Simulation summary

Sm1 Tl3 (No. 221), (111)-oriented surface, 8.2 Å thick by SevenNet-l3i5 (machine-learned potential) -> surface energy 0.37 J/m²
Al1 Mo6 Ti2 (No. 12), (100)-oriented surface, 12.1 Å thick by DFT (r2SCAN) -> surface energy 3.35 J/m²
Ga1 Ni1 Ru1 V1 (No. 119), (100)-oriented surface, 3.8 Å thick by DFT (r2SCAN) -> surface energy 2.36 J/m²
Al1 Fr1 Ge1 (No. 129), (100)-oriented surface, 10.8 Å thick by hybrid DFT (HSE06) (remark: doubtful: it includes the strain energy of another functional's geometry) -> surface energy 0.35 J/m²
Fe1 Nb8 (No. 69), (010)-oriented surface, 9.7 Å thick by MEAM (force field) -> surface energy 2.53 J/m²
Cu2 Ni7 (No. 189), (10-10)-oriented surface, 5.9 Å thick by DFT (r2SCAN) -> surface energy 1.92 J/m²
Al1 Ga3 Zr3 (No. 12), (100)-oriented surface, 9.7 Å thick by DFT (LDA) (remark: doubtful: it includes the strain energy of another functional's geometry) -> surface energy 1.92 J/m²
Ir1 Rh2 Ta3 (No. 123), (101)-oriented surface, 5.5 Å thick by DFT (PBEsol) -> surface energy 3.01 J/m²
Ba1 Ge2 Ni1 (No. 166), (11-20)-oriented surface, 6.1 Å thick by r2SCAN+rVV10 -> surface energy 0.87 J/m²
Sr2HfSnO6 (I4/m), (100) surface, 5.7 Å film by SevenNet-0 (machine-learned potential) -> surface energy 0.92 J/m²
Cd1 Na2 S1 Te1 (No. 156), (11-20)-oriented surface, 9.1 Å thick by hybrid DFT (HSE06) -> surface energy 0.31 J/m²
Au2 Ba1 Sb1 Sn1 (No. 119), (100)-oriented surface, 9.4 Å thick by DFT (PBEsol) -> surface energy 0.68 J/m²
Ag3 Al2 Ga1 (No. 59), (010)-oriented surface, 8.7 Å thick by PET-OMAD-S (machine-learned potential) -> surface energy 1.09 J/m²
Ba1 Cu2 P2 (No. 129), (100)-oriented surface, 8.5 Å thick by hybrid DFT (HSE06) (remark: doubtful: it includes the strain energy of another functional's geometry) -> surface energy 0.72 J/m²
Pt2NiZn (I4/mmm), (100) surface, 5.8 Å film by WC (remark: doubtful: it includes the strain energy of another functional's geometry) -> surface energy 2.08 J/m²
C4 V1 W1 Zr2 (No. 160), (11-20)-oriented surface, 7.9 Å thick by r2SCAN+SOC (remark: doubtful: it includes the strain energy of another functional's geometry) -> surface energy 2.80 J/m²
antifluorite potassium polonide, (111)-oriented surface, 4.8 Å thick by hybrid DFT (HSE06) -> surface energy 0.14 J/m²
Ac1 Bi2 K1 Li2 (No. 164), (11-20)-oriented surface, 4.9 Å thick by r2SCAN+SOC (remark: doubtful: it includes the strain energy of another functional's geometry) -> surface energy 0.50 J/m²
Hf2CSb (P63/mmc), (11-20) surface, 5.1 Å film by BEEF-vdW (remark: doubtful: it includes the strain energy of another functional's geometry) -> surface energy 1.85 J/m²
Cu5 Pd2 Rh1 (No. 139), (100)-oriented surface, 3.8 Å thick by DFT (PBEsol) -> surface energy 1.93 J/m²
LiNbO3-type LiUO3, (11-20)-oriented surface, 8.1 Å thick by CHGNet 0.3.0 (machine-learned potential) -> surface energy 0.74 J/m²
Co5 Ga4 Mg1 (No. 123), (101)-oriented surface, 11.2 Å thick by DFT (r2SCAN) (remark: doubtful) -> surface energy 1.85 J/m²
Nb2O3 (C2/c), (100) surface, 8.2 Å film by DFT (PBEsol) -> surface energy 1.32 J/m²
Pb3SnSSe3 (Cm), (010) surface, 4.2 Å film by hybrid DFT (HSE06) -> surface energy 0.15 J/m²